Within transition-state theory on HSE06-D3(BJ)//r2SCAN+rVV10, the etch step (*O)3Si(OH) + HF(g) + H2O(g) → (*O)2SiF(OH) + *OH + H2O(g) (HF breaking the Si-O back bond, with H2O as the proton's relay) on hydroxylated low-cristobalite SiO2(101) with 4.9 non-geminal silanols per nm² (1.63 nm² supercell) (remark: r2SCAN+rVV10 missed its lab check on barriers; the products lie above the transition state) is found to have a log10 of the unimolecular rate constant in s⁻¹ at 25 °C, adsorbed state to transition state of -10.1 and a log10 of the unimolecular rate constant in s⁻¹ at 250 °C, adsorbed state to transition state of -0.5.